Calculated properties

When a Mn atom occupying a Sn lattice site in rutile tin dioxide (P4₂/mnm, tetragonal) (charge 0, spin 3/2, about D2h symmetry, nucleus: O with 3 Sn at 2.05 to 2.07 Å, 3.8 Å from the atom with the most spin, mean of 4 alike) is calculated with PBEsol on HSE06 geometries, the ¹⁷O Fermi contact term is -1.84 MHz, the ¹⁷O anisotropic HFCC A_aniso (A∥ = A_iso + 2A_aniso) is -0.35 MHz, the ¹⁷O quadrupolar coupling constant C_Q is 6.47 MHz and the spin-up minus spin-down electron count in the atom's Voronoi cell is 0.007 electrons.

When the complex formed by a La atom occupying an Al lattice site and an O interstitial in alpha-aluminum oxide (charge +2, spin 1, about C1 symmetry, nucleus: O with 3 Al at 1.85 to 1.94 Å, 1 O at 2.10 Å and 1 La at 2.25 Å, 2.1 Å from the atom with the most spin) is calculated with PBEsol on HSE06 geometries, the ¹⁷O Fermi contact term is -25.8 MHz, the ¹⁷O anisotropic HFCC A_aniso (A∥ = A_iso + 2A_aniso) is -25.2 MHz, the ¹⁷O quadrupolar coupling constant C_Q is -4.10 MHz and the spin-up minus spin-down electron count in the atom's Voronoi cell is 0.312 electrons.

We ran r²SCAN on HSE06 geometries on the complex formed by an Y atom occupying a Zr lattice site and an interstitial H atom in monoclinic zirconium dioxide (charge +1, spin 1/2, about C1 symmetry, nucleus: O with 2 Zr at 2.03 to 2.10 Å and 1 Y at 2.16 Å, 2.74 Å from the atom with the most spin) (remark: a lower, rearranged state exists; in a test radical the isotropic part was over 25% off the all-electron value) and found that its ¹⁷O Fermi contact term is -3.04 MHz and its ¹⁷O anisotropic HFCC A_aniso (A∥ = A_iso + 2A_aniso) is -2.95 MHz.

We ran r²SCAN on HSE06 geometries on a Cd atom occupying a Si lattice site in quartz (silica) (P3₂21, trigonal) (charge +2, spin 2, about C2 symmetry, nucleus: O with 2 Si at 1.59 to 1.63 Å, 2.49 Å from the atom with the most spin, mean of 2 alike) (remark: a lower, rearranged state exists; the ground state is unsure; in a test radical the isotropic part was over 25% off the all-electron value) and found that its ¹⁷O Fermi contact term is -3.04 MHz and its ¹⁷O anisotropic HFCC A_aniso (A∥ = A_iso + 2A_aniso) is -4.00 MHz.

When the complex formed by a Li atom occupying a Ga lattice site and a Ti atom occupying a Ga lattice site in monoclinic gallium(III) oxide (charge +2, spin 3/2, on the Ga site with 4 O at a mean 1.84 Å and the Ga site with 6 O at a mean 2.00 Å, about Cs symmetry, nucleus: O with 1 Li at 1.93 Å and 2 Ga at 2.03 Å, with the most spin) is calculated with DD-PBE0 on HSE06 geometries (remark: the ground state is unsure), the ¹⁷O Fermi contact term is -16.8 MHz, the ¹⁷O anisotropic HFCC A_aniso (A∥ = A_iso + 2A_aniso) is -45.0 MHz, the ¹⁷O quadrupolar coupling constant C_Q is -15.0 MHz and the spin-up minus spin-down electron count in the atom's Voronoi cell is 0.936 electrons.

We ran r²SCAN on HSE06 geometries on the complex formed by an Al atom occupying a Zr lattice site and a Sc atom occupying a Hf lattice site in ordered Hf₀.₅Zr₀.₅O₂ (Pc, monoclinic) (polar orthorhombic phase, Hf and Zr in alternate (001) planes, charge -1, spin 1/2, about C1 symmetry, nucleus: O with 1 Al at 1.98 Å, 1 Zr at 2.04 Å and 1 Hf at 2.13 Å, 2.5 Å from the atom with the most spin) (remark: this charge is never the stable one; in a test radical the isotropic part was over 25% off the all-electron value) and found that its ¹⁷O Fermi contact term is -20.3 MHz and its ¹⁷O anisotropic HFCC A_aniso (A∥ = A_iso + 2A_aniso) is -16.0 MHz.

We ran HSE06 on S on O's site next to a vacancy of Zn in wurtzite ZnO (P63mc) (charge +1, spin 1/2, about C1 symmetry, nucleus: O with 3 Zn at 1.94 to 1.96 Å, 2.44 Å from the atom with the most spin) and found that its ¹⁷O Fermi contact term is -106 MHz, its ¹⁷O anisotropic HFCC A_aniso (A∥ = A_iso + 2A_aniso) is -45.5 MHz, its ¹⁷O quadrupolar coupling constant C_Q is -3.08 MHz, its η_EFG is 0.21, its spin-up minus spin-down electron count in the atom's Voronoi cell is 0.282 electrons and its s-projected spin magnetization within the atom's PAW sphere is 0.014 electrons.

We ran HSE06 on Al on Si's site next to N on O's site in HfSiO4 (I41/amd) (charge +1, spin 1/2, about C1 symmetry, nucleus: O with 1 N at 1.43 Å, 1 Si at 1.75 Å and 2 Hf at 2.42 to 2.43 Å, 1.43 Å from the atom with the most spin) (remark: this charge is never the stable one) and found that its ¹⁷O Fermi contact term is -11.3 MHz, its ¹⁷O anisotropic HFCC A_aniso (A∥ = A_iso + 2A_aniso) is -11.5 MHz, its ¹⁷O quadrupolar coupling constant C_Q is -12.2 MHz, its η_EFG is 0.60, its spin-up minus spin-down electron count in the atom's Voronoi cell is 0.051 electrons and its s-projected spin magnetization within the atom's PAW sphere is 0.001 electrons.

When the complex formed by a F atom occupying an O lattice site and a Si atom occupying a Hf lattice site in ferroelectric orthorhombic hafnia (charge 0, spin 1/2, on the O site with 3 Hf at a mean 2.10 Å, about C1 symmetry, nucleus: O with 1 Si at 1.70 Å and 2 Hf at 2.10 to 2.23 Å, 1.7 Å from the atom with the most spin) is calculated with r²SCAN on HSE06 geometries (remark: this charge is never the stable one; the electron may be partly the host's own; in a test radical the isotropic part was over 25% off the all-electron value), the ¹⁷O Fermi contact term is -41.6 MHz and the ¹⁷O anisotropic HFCC A_aniso (A∥ = A_iso + 2A_aniso) is -6.02 MHz.

When the complex formed by a F atom occupying an O lattice site and an Y monovacancy in cubic yttria (charge -1, spin 1/2, on the Y site with 6 O at a mean 2.28 Å, about C1 symmetry, nucleus: O with 4 Y at 2.26 to 2.32 Å, 2.79 Å from the atom with the most spin) is calculated with PBEsol on HSE06 geometries (remark: this charge is never the stable one), the ¹⁷O Fermi contact term is -4.99 MHz, the ¹⁷O anisotropic HFCC A_aniso (A∥ = A_iso + 2A_aniso) is -12.1 MHz, the ¹⁷O quadrupolar coupling constant C_Q is -1.65 MHz and the spin-up minus spin-down electron count in the atom's Voronoi cell is 0.079 electrons.

When a vanadium atom occupying a Ti lattice site in anatase titanium dioxide (I4₁/amd, tetragonal) (charge +2, spin 1/2, about C1 symmetry, nucleus: O with 2 Ti at 2.07 to 2.23 Å and 1 V at 2.09 Å, with the most spin) is calculated with DD-PBE0 on HSE06 geometries (remark: a lower, rearranged state exists), the ¹⁷O Fermi contact term is -43.4 MHz, the ¹⁷O anisotropic HFCC A_aniso (A∥ = A_iso + 2A_aniso) is -125 MHz, the ¹⁷O quadrupolar coupling constant C_Q is -13.4 MHz and the spin-up minus spin-down electron count in the atom's Voronoi cell is 0.853 electrons.

We ran HSE06 on a Tc atom occupying a Mg lattice site in B1 magnesium oxide (charge 0, spin 1/2, about D4h symmetry, nucleus: O with 5 Mg at 2.07 to 2.12 Å and 1 Tc at 2.15 Å, 2.15 Å from the atom with the most spin, mean of 4 alike) and found that its ¹⁷O Fermi contact term is -0.70 MHz, its ¹⁷O anisotropic HFCC A_aniso (A∥ = A_iso + 2A_aniso) is -5.92 MHz, its ¹⁷O quadrupolar coupling constant C_Q is -2.21 MHz, its η_EFG is 0.64, its spin-up minus spin-down electron count in the atom's Voronoi cell is 0.039 electrons and its p-orbital spin population in the atom's PAW sphere is 0.018 electrons.

When the complex formed by a N atom occupying an O lattice site and an Y atom occupying a La lattice site in hexagonal lanthana (P3̄m1, trigonal) (charge 0, spin 1/2, on the O site with 6 La at a mean 2.73 Å, about Cs symmetry, nucleus: O with 4 La at 2.37 to 2.45 Å, 3.16 Å from the atom with the most spin) is calculated with PBEsol on HSE06 geometries, the ¹⁷O Fermi contact term is -0.90 MHz, the ¹⁷O anisotropic HFCC A_aniso (A∥ = A_iso + 2A_aniso) is -2.14 MHz, the ¹⁷O quadrupolar coupling constant C_Q is -0.59 MHz and the spin-up minus spin-down electron count in the atom's Voronoi cell is 0.014 electrons.

When a Cd atom occupying a Ge lattice site in rutile germania (charge 0, spin 1, about D2h symmetry, nucleus: O with 2 Ge at 1.84 Å and 1 Cd at 2.04 Å, 2.04 Å from the atom with the most spin, mean of 2 alike) is calculated with DD-PBE0 on HSE06 geometries, the ¹⁷O Fermi contact term is -31.5 MHz, the ¹⁷O anisotropic HFCC A_aniso (A∥ = A_iso + 2A_aniso) is -17.8 MHz, the ¹⁷O quadrupolar coupling constant C_Q is 9.08 MHz and the spin-up minus spin-down electron count in the atom's Voronoi cell is 0.202 electrons.

We ran PBEsol on HSE06 geometries on a Tc atom occupying a Ti lattice site in tetragonal STO (I4/mcm, tetragonal) (charge 0, spin 3/2, about C1 symmetry, nucleus: O with 1 Ti at 1.90 Å, 1 Tc at 2.00 Å and 2 Sr at 2.67 to 2.72 Å, 2.0 Å from the atom with the most spin) (remark: some of the distortion may be the host's own) and found that its ¹⁷O Fermi contact term is 1.43 MHz, its ¹⁷O anisotropic HFCC A_aniso (A∥ = A_iso + 2A_aniso) is 1.66 MHz, its ¹⁷O quadrupolar coupling constant C_Q is -2.07 MHz and its spin-up minus spin-down electron count in the atom's Voronoi cell is 0.083 electrons.

We ran DD-PBE0 on HSE06 geometries on the complex formed by a P atom occupying a Si lattice site and an Y atom occupying a Zr lattice site in ZrSiO₄ (zirconium silicate) (I4₁/amd, tetragonal) (charge +1, spin 1/2, about Cs symmetry, nucleus: O with 1 Si at 1.60 Å and 2 Zr at 2.15 to 2.30 Å, 2.67 Å from the atom with the most spin, mean of 2 alike) and found that its ¹⁷O Fermi contact term is -2.92 MHz, its ¹⁷O anisotropic HFCC A_aniso (A∥ = A_iso + 2A_aniso) is -9.48 MHz and its spin-up minus spin-down electron count in the atom's Voronoi cell is 0.052 electrons.

When the complex formed by a Li atom occupying a Ga lattice site and an O atom occupying a N lattice site in hexagonal gallium nitride (charge 0, spin 1/2, about Cs symmetry, nucleus: O with 3 Ga at 1.95 to 1.97 Å and 1 Li at 2.01 Å, part of the defect, 3.49 Å from the atom with the most spin) is calculated with r²SCAN on HSE06 geometries (remark: in a test radical the isotropic part was over 25% off the all-electron value), the ¹⁷O Fermi contact term is 0.06 MHz and the ¹⁷O anisotropic HFCC A_aniso (A∥ = A_iso + 2A_aniso) is -0.71 MHz.